Computed values

We ran GGA-PBEsol on monoclinic Ru3Ni7 [#12] (on the lattice of Fe3Ni7) and found that its calculated band gap Eg is 0.00 eV.

When trigonal KNiO6I [#149] (-1.2% uniaxial strain along [0001]) is calculated with RS-DDH, the calculated band gap Eg is 3.56 eV.